First-principles data

| Compound | Symmetry | Functional | Remark | Result |
|---|---|---|---|---|
| C₂HfN₂Zr₃ | Pmmm | PET-MAD-S 1.6 (machine-learned potential) | - | G_VRH 160.5 GPa; Young's modulus (Voigt–Reuss–Hill average) 383.4 GPa; Poisson's ratio from the Hill-averaged bulk and shear moduli 0.194; vL (polycrystal) 7.096 km/s; polycrystalline transverse sound velocity 4.370 km/s; elastic Debye temperature θD 619.4 K |
| Cl₂HRb | I4/mcm | GGA-PBEsol | - | G_VRH 7.21 GPa; Young's modulus (Voigt–Reuss–Hill average) 18.52 GPa; elastic constant C11 24.99 GPa; elastic constant C12 13.31 GPa; elastic constant C13 8.60 GPa; elastic constant C33 20.03 GPa |
| Mg2STe | I-42d | GGA-PBEsol | - | G_VRH 14.45 GPa; Young's modulus (Voigt–Reuss–Hill average) 39.27 GPa; elastic constant C11 57.26 GPa; elastic constant C12 40.79 GPa; elastic constant C13 41.03 GPa |
| MoP₄Re₂Ta | P3m1 | PET-OMAD-S (machine-learned potential) | - | G_VRH 88.96 GPa; Young's modulus (Voigt–Reuss–Hill average) 236.9 GPa; elastic constant C11 279.4 GPa; elastic constant C12 181.1 GPa; elastic constant C13 201.9 GPa; elastic constant C33 442.4 GPa |
| Br₅Fr₂Li₃ | C2/m | PET-MAD-S 1.6+D3(BJ) (machine-learned potential) | - | G_VRH 8.32 GPa; Young's modulus (Voigt–Reuss–Hill average) 21.48 GPa; largest normal-mode wavenumber at the simulation cell's Brillouin-zone center 343.4 1/cm; Poisson's ratio from the Hill-averaged bulk and shear moduli 0.290; vL (polycrystal) 2.478 km/s; polycrystalline transverse sound velocity 1.348 km/s |
| Rb2Li2CaZnSe4 | C222 | MACE-MPA-0+D3(BJ) (machine-learned potential) | - | G_VRH 12.54 GPa; Young's modulus (Voigt–Reuss–Hill average) 31.81 GPa; Poisson's ratio from the Hill-averaged bulk and shear moduli 0.269; vL (polycrystal) 3.238 km/s; polycrystalline transverse sound velocity 1.821 km/s; elastic Debye temperature θD 202.0 K |
| Al4PAs3 | P3m1 | PET-OMat-S (machine-learned potential) | - | G_VRH 41.30 GPa; Young's modulus (Voigt–Reuss–Hill average) 103.2 GPa; elastic constant C11 128.3 GPa; elastic constant C12 44.85 GPa; elastic constant C13 31.21 GPa; elastic constant C33 145.2 GPa |
| Ca₂SiSr | P4/mmm | PET-OMat-S (machine-learned potential) | - | G_VRH 11.55 GPa; Young's modulus (Voigt–Reuss–Hill average) 29.63 GPa; elastic constant C11 42.29 GPa; elastic constant C12 20.94 GPa; elastic constant C13 15.22 GPa; elastic constant C33 26.02 GPa |
| HRbSbSc | P3m1 | GGA-PBEsol | - | G_VRH 7.23 GPa; Young's modulus (Voigt–Reuss–Hill average) 19.38 GPa; elastic constant C11 40.02 GPa; elastic constant C12 25.61 GPa; elastic constant C13 14.54 GPa |
| GaLaMn | P4/nmm | SevenNet-0 (machine-learned potential) | not the ground state | G_VRH 8.62 GPa; Young's modulus (Voigt–Reuss–Hill average) 24.30 GPa; elastic constant C11 46.00 GPa; elastic constant C12 38.86 GPa; elastic constant C13 43.62 GPa; elastic constant C33 76.63 GPa |
| CaGe₂Pt₂Si₄Sr | Amm2 | MACE-MPA-0 (machine-learned potential) | - | G_VRH 33.85 GPa; Young's modulus (Voigt–Reuss–Hill average) 90.54 GPa; largest normal-mode wavenumber at the simulation cell's Brillouin-zone center 363.2 1/cm; excess enthalpy over a mechanical mixture of I4mm CaPtGeSi₂ and I4mm SrPtGeSi₂ 1.720 meV per atom; Poisson's ratio from the Hill-averaged bulk and shear moduli 0.337; vL (polycrystal) 4.525 km/s |
| Si₂Ta₃ | P4/mbm | PET-OMat-S (machine-learned potential) | - | G_VRH 112.2 GPa; Young's modulus (Voigt–Reuss–Hill average) 285.0 GPa; elastic constant C11 349.9 GPa; elastic constant C12 140.4 GPa; elastic constant C13 141.8 GPa; elastic constant C33 309.4 GPa |
| CaRh₄Sn₄Sr₃ | I4mm | SevenNet-l3i5 (machine-learned potential) | - | G_VRH 5.91 GPa; Young's modulus (Voigt–Reuss–Hill average) 16.60 GPa; largest normal-mode wavenumber at the simulation cell's Brillouin-zone center 181.8 1/cm; excess enthalpy over a mechanical mixture of P4/nmm SrRhSn and P4/nmm CaRhSn 0.071 meV per atom; Poisson's ratio from the Hill-averaged bulk and shear moduli 0.404; vL (polycrystal) 2.451 km/s |
| AlGaPt₄Sc₆ | C2/m | MACE-MPA-0 (machine-learned potential) | - | G_VRH 39.46 GPa; Young's modulus (Voigt–Reuss–Hill average) 105.7 GPa; largest normal-mode wavenumber at the simulation cell's Brillouin-zone center 341.0 1/cm; excess enthalpy over a mechanical mixture of Immm Sc₃Pt₂Al and Immm Sc₃Pt₂Ga 1.841 meV per atom; Poisson's ratio from the Hill-averaged bulk and shear moduli 0.339; vL (polycrystal) 4.418 km/s |
| Ag₅Au₃V₂ | Amm2 | SevenNet-0 (machine-learned potential) | doubtful: it relaxed to a cell whose proportions differ from the given one's by over 8% | G_VRH 26.66 GPa; Young's modulus (Voigt–Reuss–Hill average) 74.34 GPa; largest normal-mode wavenumber at the simulation cell's Brillouin-zone center 194.0 1/cm; excess enthalpy over a mechanical mixture of I4/mmm VAu₄ and I4/mmm VAg₄ -14.02 meV per atom; Poisson's ratio from the Hill-averaged bulk and shear moduli 0.394; vL (polycrystal) 3.560 km/s |
| HfNi₄Si₄Ta | Cmmm | MACE-MPA-0 (machine-learned potential) | - | G_VRH 73.06 GPa; Young's modulus (Voigt–Reuss–Hill average) 191.7 GPa; largest normal-mode wavenumber at the simulation cell's Brillouin-zone center 515.3 1/cm; excess enthalpy over a mechanical mixture of I4/mmm HfNi₂Si₂ and I4/mmm TaNi₂Si₂ 2.973 meV per atom; Poisson's ratio from the Hill-averaged bulk and shear moduli 0.312; vL (polycrystal) 5.489 km/s |